{"formula": "SrGeV₂O₈", "sg": "C2/m", "xc": "DSH", "theoretical band gap [eV]": 6.41}
{"formula": "Ti-Zr compound TiZr₅", "sg": "C2/m", "xc": "PET-OMat-S (machine-learned potential)", "lowest optical phonon at the zone centre (negative if imaginary) [cm⁻¹]": -56.43}